Formula	System	Method	Remark	Initial-state oxygen 1s core-electron binding energy minus its mean value in the film without defects [eV]	Initial-state chemical shift of the O 1s XPS binding energy from the same atom's defect-free value [eV]
InGaZnO₄ quenched into the amorphous state at 270 K ps⁻¹	O atom (neighbours Ga at 1.98 Å (which has 6 O), Ga at 1.99 Å (4 O), In at 2.26 Å (5 O), In at 2.47 Å (5 O); 2.49 Å from the defect) at an O vacancy holding one H (charge -1; as H on metal; the missing O was bonded to 1 In, 1 Ga and 2 Zn; nearest metals Ga at 1.9 Å, In at 2.2 Å, Zn at 2.2 Å, Zn at 2.7 Å and Zn at 3.6 Å)	r²SCAN	not checked against measurements; a learned potential made the glass; it may ionize in a larger cell; metals trap two of the electrons, and in HSE06 such forms are almost never as stable as charge +1; without the cell's charged background, about 0.2 eV higher per unit of positive charge; with the core hole its sign may differ	-0.20	0.28